DFT results

| Formula | Symmetry | Method | Remark | net magnetic moment μ [μB per atom] |
|---|---|---|---|---|
| Ru6 Th1 Y2 | C2/m | DFT-r2SCAN | the magnetic order is undecided | 0.01 |
| Ca1 Pb4 Se5 | I4/m | r²SCAN+rVV10 | - | 0.00 |
| LiMg6ScO8 | Fm-3m | r²SCAN+rVV10 | - | 0.00 |
| Cl1 Mo1 Re1 S3 | P-1 | r²SCAN+rVV10 | - | 0.00 |
| Fe3 Pd2 | I4/mmm | DFT-r2SCAN | - | 1.98 |
| As1 Ba1 Na1 Te3 | P-3 | r²SCAN+D3 | - | 0.00 |
| BeCrB3O7 | R3m | r²SCAN+U | - | 0.00 |
| Cu2MgO4 | I41/a | r²SCAN+U | - | 0.00 |
| In5 Li5 Ni3 O15 Zn2 | C2 | DFT-r2SCAN | - | 0.00 |
| Al3 Ge2 Os2 Tc1 | P4/mmm | DFT-r2SCAN | - | 0.00 |
| AgScTe2 | P-3m1 | r²SCAN+rVV10 | - | 0.00 |
| Mo3S4 | R-3 | DFT-r2SCAN | - | 0.00 |